DFT results

* NiCu3 (Pmmm), (110) surface, 6.1 Å film: PBE work function 4.77 eV